Within HSE06 (partly with r2SCAN force constants) + T-matrix and Boltzmann transport, carbon-site gallium in 3C-silicon carbide [F-43m, cubic] (charge +2, 3 unpaired electrons, no free-carrier scattering, 1e20 defects/cm³) (remark: the same calculation in r2SCAN missed its lab check on dopants that give free carriers; the defect's scattering is probably a little low; leaves out scattering by the defect's spin or reorientation; from a small supercell, whose images affect the defect strongly) is found to have a mean phonon scattering rate at 2 THz due solely to defect-induced IFC changes of 0.23 ns⁻¹, a mean phonon scattering rate at 3 THz due solely to defect-induced IFC changes of 1.3 ns⁻¹, a mean phonon scattering rate at 4 THz due solely to defect-induced IFC changes of 4.9 ns⁻¹, a mean phonon scattering rate at 6 THz due solely to defect-induced IFC changes of 150 ns⁻¹, a mean phonon scattering rate at 8 THz due solely to defect-induced IFC changes of 150 ns⁻¹ and a mean phonon scattering rate at 12 THz due solely to defect-induced IFC changes of 110 ns⁻¹. Within scalar-relativistic r2SCAN, an isolated pair of neutral V and Pd atoms (lowest electronic state found, the interaction energy over the bare nuclei's repulsion) (remark: not checked against measurements; r2SCAN's free V atom has a configuration that isn't the lowest in CCSD(T)) is found to have a ratio of the interatomic potential to the unscreened nuclear Coulomb repulsion at 1.5 Å of 0.000707, a ratio of the interatomic potential to the unscreened nuclear Coulomb repulsion at 1.6 Å of 0.000347, a ratio of the interatomic potential to the unscreened nuclear Coulomb repulsion at 1.8 Å of -7.46e-05 and a ratio of the interatomic potential to the unscreened nuclear Coulomb repulsion at 2 Å of -0.000282. Within RPBE//r2SCAN+rVV10, the reaction Hf* + 4 F* + 2 H2(g) → Hf vacancy + HfH2F2(g) + 2 HF(g) at a top Hf atom (originally bonded to already come out onto the surface, 6.3 Å from its site, and has 6 F) on fluorinated m-HfO2(-111) with 18.3 F/nm² (in a rebuilt form of the surface, 1.31 nm² cell) (remark: r2SCAN+rVV10 missed its lab check on which materials etch; the surface has many rebuilt forms, and lower ones may exist; the surface is metastable, as it has a lower form) is found to have an overall ΔE per removed atom of 5.21 eV. A C atom (in C4H10O3P; bonded to 3 H and C) of reacted BuPO3H2 (split into C4H10O3P (on Zr) and H (on O)) on hydroxylated m-ZrO2(-111) slab with 4.5 bridge-bonded OH per nm² of surface (coverage 0.75 per nm²) was studied in r2SCAN+rVV10 (remark: other products may be lower), where its bonded C–H distance equals 1.09 Å, its d(C–C) equals 1.52 Å and its perpendicular height above the outermost heavy atom of the adsorbate-free substrate equals 3.3 Å. tetragonal (P42/nmc) Hf0.5Zr0.5O2 with Nd on 18.8% of the cation sites and compensating vacancies on 4.69% of the O sites (stress-free, one quasi-random Hf13Zr13Nd6O61 cell) was studied in r2SCAN+rVV10 (remark: the tetragonal cell is distorted, and is tetragonal only on average; the cell is held, and may deform if free; nearer to cubic than to tetragonal), where its average Born effective charge of Nd equals 4.13 e, its average Born effective charge of Hf equals 5.26 e, its average Born effective charge of Zr equals 5.35 e and its average Born effective charge of O equals -2.67 e. Within r2SCAN+rVV10, wurtzite AlN with Gd on 8.33% of the cation sites ((0001) film at -3% biaxial strain, one quasi-random Al44Gd4N48 cell, single domain) (remark: not checked against measurements) is found to have a stiffness matrix element C11 of 396 GPa, a stiffness matrix element C12 of 176 GPa, a stiffness matrix element C13 of 124 GPa, a stiffness matrix element C33 of 403 GPa and a stiffness matrix element C44 of 90 GPa. the gas-phase dissociative electron attachment e⁻ + TaS → Ta + S⁻ was studied in r2SCAN-D4//ωB97X-D3(BJ) (remark: not checked against measurements; includes a large, rough spin-orbit shift; a ground state's spin is unsure; an atom's spin-orbit lowering may be too small), where its thermodynamic energy threshold E_thr at 0 K equals 3.43 eV. Within ωB97M-V//ωB97X-D3(BJ), the gas-phase ionizing electron–CF3CHF collision yielding F + CF3CH⁺ + 2e with the ion in a rearranged structure (parent molecule: 1,2,2,2-tetrafluoroethyl radical) (remark: not checked against measurements) is found to have a thermodynamic energy threshold E_thr at 0 K of 12.71 eV. Within DFT-PBEsol, the band of the antisymmetric deformation of CH3 bonded to Si (4 modes per cell) at the reacting site after the step N-H* + SiMe3Cl → N-SiMe2Cl* + CH4 on β-Si3N4(0001) covered with NH2 (6.0 nm⁻²) and NH (6.0 nm⁻²) (1.5 nm² cell) (remark: not checked against measurements; the product may have lower forms) is found to have an out-of-plane IR intensity per cell of 7.5 km/mol. Within DFT-r2SCAN, a Zn atom (bonded to 4 O; 2.63 Å from the defect) at an O vacancy holding two H (charge +2; as one H on metal and a hydroxyl; the missing O was bonded to 1 Ga and 3 Zn; nearest metals Ga at 1.9 Å, Zn at 1.9 Å, Zn at 2.1 Å, Zn at 2.8 Å and Zn at 3.3 Å) in amorphous Ga-Zn oxide (Ga:Zn = 1:2) (remark: such values missed their lab check; a learned potential made the glass) is found to have a ⁶⁷Zn NQCC (C_Q) of 13.3 MHz and an EFG asymmetry parameter η of 0.36. Within scalar-relativistic PBE0, an isolated neutral N–Ge atom pair (lowest electronic state found, relative to the separate atoms) (remark: not checked against measurements) is found to have an E_int at R = 0.125 Å of 10631.9 eV, an E_int at R = 0.15 Å of 7653.5 eV, an E_int at R = 0.2 Å of 4348.1 eV, an E_int at R = 0.25 Å of 2732.1 eV, an E_int at R = 0.3 Å of 1852.3 eV and an E_int at R = 0.35 Å of 1283.1 eV. Sn–O bond cleavage in Sn(CH3)(OH)2-OSn(OH)2CH3 (tin-oxo photoresist cluster model) by H2SO4 in aqueous solution (3 further explicit waters, etchant at 1 mol/L, its parts already together, a path on which the metal first binds the new group) was studied in ωB97M-V/SMD//B3LYP-D4 (remark: this method missed its lab check; the metal has fewer neighbors than in many solids, so may react far more easily than its film; the metal may hold too few waters; ωB97M-V's barriers on metals are below measured ones; forms with a further bridge, which can be much lower, were left out), where its activation free energy at 25 °C (largest rise from the reactants or any earlier minimum) equals 30.7 kJ mol⁻¹ and its log10 of the Eyring rate constant per bond (s⁻¹) at 25 °C and 1 M preassociated etchant equals 7.4.